| crystal | symmetry | case | theory | remark | defect formation energy [eV] |
|---|---|---|---|---|---|
| Cu₂SiSe₃ | Imm2 | neutral Ar at an interstitial site, 30-atom supercell, elemental reference states | MS0 | doubtful: it includes the strain energy of another functional's geometry | 4.02 |
| Ni₂PtMn | P4/mmm | neutral O at an interstitial site, 32-atom supercell, elemental reference states | DFT-PBEsol | - | -0.65 |
| TaHf₃Se₈ | - | neutral Ta-on-Hf antisite (site 2 of 2) in a sheet, 36-atom supercell, elemental reference states | DFT-r2SCAN | - | 2.04 |
| Al₃Ga₃AsSb₅ | P3m1 | neutral Ga-on-Al antisite (site 3 of 3), 36-atom supercell, elemental reference states | DFT (LDA) | doubtful: it includes the strain energy of another functional's geometry | 0.26 |